{"compound": "lanthanum titanium tantalum oxide (LaTiTaO6)", "space_group": "P2_12_12_1, no. 19", "method": "r2SCAN", "maximum thickness-shear mode (TSM) coupling k² [%]": 0.2, "maximum effective transverse piezoelectric coefficient e31,f [C/m2]": 0.49, "(e31,f²/ε)_max [GPa]": 0.3}
{"compound": "calcium magnesium iron hydride (CaMgFeH6)", "space_group": "F-43m, no. 216", "method": "PBE", "maximum thickness-shear mode (TSM) coupling k² [%]": 17.0, "maximum effective transverse piezoelectric coefficient e31,f [C/m2]": 1.30, "(e31,f²/ε)_max [GPa]": 10.2}
{"compound": "Cs4ZnGe3Cl12", "space_group": "R3m", "method": "r2SCAN+rVV10", "maximum thickness-shear mode (TSM) coupling k² [%]": 43.4}
{"compound": "CsAsF4", "space_group": "P21", "method": "r2SCAN", "maximum thickness-shear mode (TSM) coupling k² [%]": 5.1}